{"compound": "SrCa2Zn2", "space_group": "P4/mbm", "method": "DFT-r2SCAN", "nearest neighbours (Zn–Zn) [Å]": 2.57, "nearest neighbours (Ca–Zn) [Å]": 3.26, "nearest neighbours (Sr–Zn) [Å]": 3.28}
{"compound": "monoclinic Mg4Ag5Au", "space_group": "No. 12", "method": "DFT-r2SCAN", "elastic constant (C46) [GPa]": -15.2}
{"compound": "YGe", "space_group": "I41/amd", "method": "DFT-r2SCAN", "states at the Fermi level per eV per atom of its element (Y 4d)": 0.91, "states at the Fermi level per eV per atom of its element (Ge 4s)": 0.021, "states at the Fermi level per eV per atom of its element (Ge 4p)": 0.30}
{"compound": "tetragonal Ca2Zn5Si3", "space_group": "No. 115", "method": "DFT-r2SCAN", "nearest neighbours (Zn–Si) [Å]": 2.43, "nearest neighbours (Si–Si) [Å]": 2.48, "nearest neighbours (Zn–Zn) [Å]": 2.54, "nearest neighbours (Ca–Zn) [Å]": 3.17}
{"compound": "LiCdScCl6", "space_group": "P-31c", "method": "DFT-r2SCAN", "mean electron mass [electron masses]": 7.60}
{"compound": "tetragonal NdGa6", "space_group": "No. 125", "method": "DFT-r2SCAN", "colour CIELAB (L*)": 83, "colour CIELAB (a*)": 2, "colour CIELAB (b*)": -1, "colour CIELAB (C*)": 2}
{"compound": "orthorhombic BaRhO2", "space_group": "No. 63", "method": "DFT-HSE06", "calculated band gap [eV]": 0.00}
{"compound": "monoclinic Li2PbO3", "space_group": "No. 15", "method": "DFT-HSE06", "calculated least direct gap [eV]": 3.03, "calculated band gap with spin-orbit coupling [eV]": 3.00, "calculated least direct gap with spin-orbit coupling [eV]": 3.03}
{"compound": "triclinic Mg3FeO4", "space_group": "No. 2", "method": "r2SCAN+U", "electron density of states mass [m_e]": 4.1, "effective density of conduction states at 300 K [per cm³]": 2.1e+20, "distance to the next conduction band of its spin [eV]": 0.10, "hole mass [m_e]": 22, "hole density of states mass [m_e]": 14, "effective density of valence states at 300 K [per cm³]": 1.4e+21}
{"compound": "tetragonal Na2CaFeO4", "space_group": "No. 82", "method": "r2SCAN+U", "volume [Å³ per atom]": 13.4}
{"compound": "tetragonal Mn2VAl", "space_group": "No. 123", "method": "DFT-r2SCAN", "interband ε2 (0.5 eV)": 21, "interband ε2 (0.75 eV)": 30, "interband ε2 (1 eV)": 23, "interband ε2 (1.25 eV)": 22, "interband ε2 (1.5 eV)": 23, "interband ε2 (2 eV)": 19}
{"compound": "monoclinic TlBrF2", "space_group": "No. 12", "method": "DFT-HSE06", "calculated least direct gap [eV]": 2.69, "calculated band gap with spin-orbit coupling [eV]": 2.50, "calculated least direct gap with spin-orbit coupling [eV]": 2.63}